DFT results

- (2×2)-O/Ru(0001) (0.25 ML, hcp hollow), Br atom (bonded to Ti) of intact adsorbed TiBr4, surface coverage 0.99 nm⁻²: r2SCAN on r2SCAN+rVV10 geometries (remark: partly dissociated, with a bond stretched by over 18%; at best metastable, as a reacted form is lower; a bond of the surface opens) Bader charge of Br (ground state) -0.51 e, Bader charge of Br (with the core hole, counting its charge) 0.04 e, adsorbate's gain of Bader electrons with the core hole (which overstates the charge transfer) 0.79